First-principles data

Calculations on an In atom (with a share of the trapped electrons; neighbours O at 2.10, 2.17, 2.25 and 2.38 Å; nearest metal In at 2.81 Å; 2.42 Å from the defect) at an O vacancy holding one H (charge -1; as H on metal; the missing O was bonded to 1 In, 1 Ga and 2 Zn; nearest metals Ga at 1.9 Å, Zn at 2.1 Å, In at 2.4 Å, Zn at 2.6 Å and In at 3.3 Å) in non-crystalline In–Ga–Zn oxide with [In]:[Ga]:[Zn] = 1:1:4 with LAK on r2SCAN geometries (remark: such values missed their lab check, which had only other elements; a learned potential made the glass; it may ionize in a larger cell; metals trap two of the electrons, and in HSE06 such forms are almost never as stable as charge +1; the sign means little, as η is near 1) yield a quadrupole coupling C_Q of ¹¹⁵In of -320 MHz and a field-gradient asymmetry η of 1.